* TiN(100) (clean surface), reaction [C3H3N2]* + Ru(EtCp)2 → EtCp* + [C3H3N2]Ru(EtCp)* (Ru(EtCp)2 = bis(ethylcyclopentadienyl)ruthenium) at a full inhibitor layer of imidazole (bound by imidazole → C3H3N2* + ½ H2; 3.9 per nm²), lateral cell area: 1.78 nm²: rev-vdW-DF2//r²SCAN+rVV10 (remark: not checked against measurements; from a constrained structure, not a true saddle; other bonds change too) apparent barrier (transition state vs. separated reactants) 0.95 eV, reaction barrier from the adsorbed state 1.78 eV
* bare W(110) surface, reaction HfCpCl3 → Hf(C5H5)Cl2* + Cl* (HfCpCl3 = trichloro(cyclopentadienyl)hafnium) at a full inhibitor layer of aniline (bound by aniline → C6H6N* + ½ H2; 2.7 per nm²), lateral cell area: 1.48 nm²: rev-vdW-DF2//r²SCAN+rVV10 (remark: not checked against measurements; the top may be a constrained point on the way into the layer) apparent barrier (transition state vs. separated reactants) -0.51 eV
* methyl-terminated amorphous SiO2 with residual OH (2.8 Si-CH3 and 1.4 OH per nm²), a model of SiOCH, reaction O-H* + CoCp(CO)2 → O-Co(CO)2* + CpH (CoCp(CO)2 = dicarbonyl(cyclopentadienyl)cobalt) at a full inhibitor layer of acetic acid (bound by AcOH + OH* → C2H3O2* + H2O; 0.7 per nm²), lateral cell area: 1.45 nm²: r²SCAN+rVV10 (remark: not checked against measurements; one patch of a glass that a learned potential made; the slab may have a lower form) apparent barrier (transition state vs. separated reactants) 1.88 eV, reaction barrier from the adsorbed state 2.61 eV, inhibitor-induced shift in transition-state energy (inhibited minus uninhibited surface, each at its best site) 0.76 eV, ΔE_rxn (separated reactants → adsorbed products) 1.07 eV, reaction energy from the separated reactants to the separated products 2.20 eV
* bare Ru(0001) surface, reaction Ir(MeCp)(chd) → C12H14Ir* + H* (by C-H scission; Ir(MeCp)(chd) = (1,3-cyclohexadiene)(methylcyclopentadienyl)iridium), lateral cell area: 1.01 nm²: optB88-vdW//r²SCAN+rVV10 (remark: r2SCAN+rVV10 missed its lab check on barriers; a higher saddle may lie on the way; crowded by its periodic images) apparent barrier (transition state vs. separated reactants) -2.05 eV
* bare Cu(111), reaction HfI4 → HfI3* + I* at a full inhibitor layer of butylphosphonic acid (bound by BuPO3H2 → PC4H10O3* + ½ H2; 5.4 per nm²), less one molecule per cell,, 1.48 nm² cell: rev-vdW-DF2//r²SCAN+rVV10 (remark: not checked against measurements; a lower path may exist; from a constrained structure, not a true saddle; the inhibitors move aside, over an unknown barrier; the reference layer relaxed to a lower form; the top may be a constrained point on the way into the layer) apparent barrier (transition state vs. separated reactants) 2.17 eV, inhibitor-induced shift in transition-state energy (inhibited minus uninhibited surface, each at its best site) 4.14 eV
* amorphous HfO2 with 6.7 OH per nm², reaction O-[C6H12BO2]* + HfCl4 → O-HfCl3* + [C6H12BO2]Cl at a full inhibitor layer of pinacolborane (bound by HBpin + H* → BC6H12O2* + H2; 3.3 per nm²), less one molecule per cell,, 1.19 nm² cell: ωB97M-V//r²SCAN+rVV10 (remark: not checked against measurements; one patch of a glass that a learned potential made) apparent barrier (transition state vs. separated reactants) 0.21 eV, reaction barrier from the adsorbed state 0.88 eV, ΔE_rxn (separated reactants → adsorbed products) 0.04 eV, reaction energy from the separated reactants to the separated products 0.84 eV